DFT results

When a neutral V(Ca) center in BiCa2Na3O6 (Fddd) (24 atoms per supercell, pure elements as reference) is calculated with HSE06 hybrid DFT (remark: doubtful: it includes the strain energy of another functional's geometry), the formation energy is 10.08 eV.
We ran r2SCAN meta-GGA on a neutral H(i) center in Ga2In6Sr (P4/mmm) (36 atoms per supercell, pure elements as reference) and found that its formation energy is 0.68 eV.
When a neutral Se-on-S antisite (site 1 of 2) in Cd3Zn3S4Se2 (P1) (36-atom cell, from the pure elements) is calculated with DFT (PBEsol), the formation energy is 0.26 eV.
We ran DFT-LDA on a neutral Ca vacancy in CaScAu4Al2 (R-3m) (32-atom cell, from the pure elements) (remark: doubtful: it includes the strain energy of another functional's geometry) and found that its formation energy is 3.86 eV.
When a neutral C(i) center in PdTa3 (Pm-3n) (32-atom simulation cell, Pd-rich chemical potentials) is calculated with DFT (PBEsol), the formation energy is 1.42 eV.
We ran optPBE-vdW on a neutral Mg interstitial in RbMgIrCl6 (P312) (27-atom cell, from the pure elements) (remark: doubtful: it includes the strain energy of another functional's geometry) and found that its formation energy is -0.76 eV.
When a neutral V(P) center in ordered GaP0.5As0.5 (P21/m) (32 atoms per supercell, pure elements as reference) is calculated with DFT (PBEsol), the formation energy is 2.06 eV.
When a neutral Sr(i) center in Al2Cu4HfSr (P-6m2) (32 atoms per supercell, pure elements as reference) is calculated with HSE06 hybrid DFT (remark: doubtful: it includes the strain energy of another functional's geometry), the formation energy is 2.60 eV.
We ran r2SCAN meta-GGA on a neutral Ge(Pt) center in Ca2GePt2 (Fdd2) (30 atoms per supercell, pure elements as reference) and found that its formation energy is 1.51 eV.
We ran PET-OMat-S (machine-learned potential) on a neutral Ru-on-Li antisite in LiSr2RuO6 (Fm-3m) (40-atom cell, from the pure elements) and found that its formation energy is 0.65 eV.
We ran HSE06 hybrid DFT on a neutral V(Ge) center (site 3 of 3) in ordered Sn0.4Ge0.6S0.2Se0.8 (Cm) (30 atoms per supercell, pure elements as reference) (remark: doubtful: it includes the strain energy of another functional's geometry) and found that its formation energy is -0.19 eV.
We ran PET-OMat-S (machine-learned potential) on a neutral Mn(Au) center (site 3 of 4) in Ag2Au9Mn (P4/mmm) (24 atoms per supercell, pure elements as reference) (remark: not the ground state) and found that its formation energy is 0.02 eV.
When a neutral V(In) center (11-fold site) in Co2In3 (P-3m1) (30-atom simulation cell, In-rich chemical potentials) is calculated with r2SCAN meta-GGA (remark: doubtful: the cells may differ in a second way, such as a distortion that only some of them made, so their differences needn't come from the stated change), the formation energy is 0.80 eV.
We ran r2SCAN meta-GGA on a neutral V(Al) center (14-fold site) in Al3Co2Mn (P4/mmm) (24 atoms per supercell, pure elements as reference) (remark: doubtful: it includes the strain energy of another functional's geometry) and found that its formation energy is 2.86 eV.
We ran DFT (PBEsol) on a neutral In vacancy (site 1 of 2) in Zr12In3Ga (P4/mmm) (32-atom cell, from the pure elements) and found that its formation energy is 3.75 eV.
We ran MACE-MPA-0 (machine-learned potential) on a neutral V(Cu) center in CuPt5 (P4/mmm) (24-atom simulation cell, Pt-rich chemical potentials) and found that its formation energy is 1.26 eV.